Calculated properties

| Compound | System | Functional | Remark | Stable charge state at the VBM of amorphous In$_{3}$GaZn$_{2}$O$_{8}$ [e] | Stable charge state with the Fermi level at the conduction band minimum of a-In$_{3}$GaZn$_{2}$O$_{8}$ [e] |
|---|---|---|---|---|---|
| O vacancy decorated with 2 H atoms near the amorphous Al$_{2}$O$_{3}$/amorphous In$_{3}$GaZn$_{2}$O$_{8}$ interface | 5.2 Å into the a-Al$_{2}$O$_{3}$ from interface 1 | TASK | one site in one model; shallow levels aren't counted; the passivant doesn't stay bonded at the defect | 4 | 2 |
| a regular O atom (as a self-trapping site) near the interface of amorphous HfO2 on amorphous In3GaZn2O8 | 6.2 Å into the amorphous HfO2 from interface 2, at a site bonded to 2 Hf | HSE06 | one site in one model; shallow levels aren't counted | 2 | 0.00 |